First-principles data

Crystal, Space group, Method, Remark, Net moment [μB per atom]
Ba2Ta15O32, R-3, r²SCAN, -, 0.0
Zr6RuO (zirconium ruthenium oxide), "Pmc2_1, no. 26", r²SCAN, -, 0.0
RbSnTe2 (rubidium tin telluride), "I4/mcm, no. 140", r²SCAN, -, 0.0
K4NiO4 (potassium nickel oxide), "P4_2/nmc, no. 137", r²SCAN, -, 0.0
KAuCd2 intermetallic, "R3m, no. 160", r²SCAN, -, 0.0
Sr2SiTe2S2, P21/m, r2SCAN+rVV10, -, 0.0
YRh4Ge6 (yttrium rhodium germanide), "I-42m, no. 121", r²SCAN, -, 0.0
La2BiO2 (lanthanum bismuth oxide), "I4/mmm, no. 139", r2SCAN+rVV10, -, 0.0
InTaO3 (indium tantalum oxide), "R-3, no. 148", r2SCAN+rVV10, -, 0.0
Sc3HgS, Pnma, r2SCAN+rVV10, the magnetic order is undecided, 0.1
SmCd2Pb intermetallic, "P4/mmm, no. 123", r2SCAN+rVV10, 4f moments left out, 0.0
Ba3Ti2O7 (barium titanium oxide), "Fmm2, no. 42", HSE, -, 0.0
Ti4GaN2 (titanium gallium nitride), "P6_3/mmc, no. 194", r²SCAN, -, 0.0
Ca2Ag5Zn5 intermetallic, "Cmmm, no. 65", r2SCAN+rVV10, -, 0.0
Hf4MnN2 (hafnium manganese nitride), "Cmcm, no. 63", r²SCAN, -, 0.0
InAlTe2 (indium aluminum telluride), "I4/mcm, no. 140", r2SCAN+rVV10, -, 0.0